r2SCAN gives Be$_{2}$FeSi (space group F-43m) a magnetization M of 0.00 μB/atom.
r2SCAN+U gives Mg$_{3}$Mn$_{5}$O$_{16}$B$_{4}$ (space group P1) (remark: the magnetic order is undecided) a magnetization M of 0.18 μB/atom.
r2SCAN predicts that Al$_{3}$Au$_{2}$Pr (space group P6/mmm) (remark: 4f moments left out) has a magnetization M of 0.00 μB/atom.
r2SCAN gives Al$_{2}$NiMn$_{2}$B$_{2}$ (space group P2/m) a magnetization M of 0.00 μB/atom.
r2SCAN predicts that WTi$_{3}$ (space group P6$_{3}$/mmc) has a magnetization M of 0.00 μB/atom.
r2SCAN predicts that Ti$_{3}$LiS$_{4}$ (space group P-3m1) has a magnetization M of 0.00 μB/atom.
r2SCAN+rVV10 gives Hg$_{4}$Sb$_{2}$ONF$_{12}$ (space group F-43m) a magnetization M of 0.00 μB/atom.
r2SCAN+rVV10 gives Mg$_{6}$NO$_{10}$H$_{7}$F$_{4}$ (space group P2$_{1}$) a magnetization M of 0.00 μB/atom.
revTPSS predicts that BaOs2As2 (space group I4/mmm) has a magnetization M of 0.00 μB/atom.
r2SCAN predicts that Ti$_{13}$Sc$_{5}$MgN$_{20}$ (space group P1) has a magnetization M of 0.00 μB/atom.
r2SCAN gives Mn$_{2}$YSi$_{2}$ (space group I4/mmm) a magnetization M of 0.00 μB/atom.
r2SCAN predicts that ReWCsSiN$_{6}$ (space group I4$_{1}$/a) has a magnetization M of 0.00 μB/atom.
HSEsol gives CdZnSiSe4 (space group I-4) a magnetization M of 0.00 μB/atom.
rev-vdW-DF2 gives Ge$_{2}$Te$_{3}$ (space group P-3m1) a magnetization M of 0.00 μB/atom.
r2SCAN+U predicts that RbCrTiV2O8 (space group Cm) (remark: the magnetic order is undecided) has a magnetization M of 0.38 μB/atom.
r2SCAN+rVV10 gives InMg$_{2}$PSe$_{2}$ (space group P3m1) a magnetization M of 0.00 μB/atom.
PBEsol gives Ti$_{4}$Si$_{2}$N$_{7}$ (space group P-3m1) a magnetization M of 0.00 μB/atom.
r2SCAN gives HgMg$_{2}$Bi$_{2}$SrNa$_{6}$O$_{12}$ (space group P2) a magnetization M of 0.00 μB/atom.
r2SCAN+rVV10 predicts that ordered Mg$_{0.125}$Zn$_{0.875}$Te (space group F-43m) has a magnetization M of 0.00 μB/atom.
r2SCANh gives Al$_{6}$ZnMn$_{2}$Sb$_{6}$Te$_{3}$ (space group R3) a magnetization M of 0.00 μB/atom.
r2SCAN gives IrLaTe (space group Pnma) a magnetization M of 0.00 μB/atom.
r2SCAN predicts that HfAl$_{6}$Ga$_{4}$Pb$_{3}$O$_{20}$ (space group C2/m) has a magnetization M of 0.00 μB/atom.
HSE06 gives TaAu$_{2}$CuTe$_{4}$ (space group P-42m) a magnetization M of 0.00 μB/atom.
r2SCAN+rVV10 gives SnAl$_{2}$MgSb$_{4}$ (space group I-4) a magnetization M of 0.00 μB/atom.